First-principles data

When an In substitutional on Ga in orthorhombic YCu$_4$Ga (Cmmm, orthorhombic) (1 in 6) is calculated with HSEsol, the density of states within about 0.4 eV of the Fermi level is 0.366 states/eV per atom.